Calculated properties

1. rearranged amorphous Si3N4 with F and NH, one impact of a neutral 15 eV Ar atom, normal incidence, aim point 0.1 Å from the highest-lying Si, line–atom distances 0.69 Å (F, 0.6 Å above top) and 0.10 Å (Si, 0.8 Å below top), 0 K slab, depth = distance below the highest host atom, negative when above: r2SCAN molecular dynamics (remark: one trajectory, not a mean; a learned potential made the glass) kinetic energy (KE) of the bombarding particle after 1.3 fs 15.01 eV, kinetic energy (KE) of the bombarding particle after 8.8 fs 14.88 eV, kinetic energy (KE) of the bombarding particle after 16.3 fs 13.42 eV, kinetic energy (KE) of the bombarding particle after 23.8 fs 7.86 eV, kinetic energy (KE) of the bombarding particle after 25.3 fs 6.69 eV, kinetic energy (KE) of the bombarding particle after 38.8 fs 3.44 eV
2. pristine monoclinic HfO2(-111), one impact of a neutral 25 eV Ar atom, tilted 75° from normal incidence, impact parameter 1.67 Å relative to Hf 0.9 Å under the top and 1.94 Å relative to O 0.4 Å under the top, 0 K, depth referenced to the highest host atom (negative above): r2SCAN molecular dynamics (remark: the total energy wasn't well conserved; one trajectory, not a mean) kinetic energy (KE) of the bombarding particle after 36.6 fs 25.01 eV, kinetic energy (KE) of the bombarding particle after 42.6 fs 25.06 eV, kinetic energy (KE) of the bombarding particle after 78.1 fs 23.48 eV, kinetic energy (KE) of the bombarding particle after 85.5 fs 21.28 eV, kinetic energy (KE) of the bombarding particle after 103.1 fs 22.72 eV, kinetic energy (KE) of the bombarding particle after 133.8 fs 23.43 eV
3. bare silicon (100) with p(2×2) dimer buckling, one impact of a neutral 25 eV Ar atom, impact at θi = 75°, aimed 0.90 Å off the topmost Si and 1.96 Å off Si lying 0.7 Å below the top, slab held at 0 K, depths counted downward from the highest host atom, negative above it: r2SCAN molecular dynamics (remark: one trajectory, not a mean) kinetic energy (KE) of the bombarding particle after 1.2 fs 25.00 eV, kinetic energy (KE) of the bombarding particle after 7.1 fs 24.94 eV, kinetic energy (KE) of the bombarding particle after 13 fs 24.75 eV, kinetic energy (KE) of the bombarding particle after 19 fs 24.48 eV, kinetic energy (KE) of the bombarding particle after 25 fs 24.36 eV, kinetic energy (KE) of the bombarding particle after 31 fs 24.48 eV